According to DFT (PBEsol), InGaAl3As5 in Cm has a hole mass (harmonic mean over directions) of 0.175 m_e, a shear modulus (Hill average) of 37.10 GPa, a Young's modulus (Hill average) of 94.17 GPa, a Poisson's ratio (Hill average) of 0.269 and a Vickers hardness (empirical estimate) of 5.603 GPa. At the DFT (r2SCAN) level, the (0001) surface of Pt2Rh7 in P-31m (film thickness 19.8 Å) shows a work function of 5.22 eV.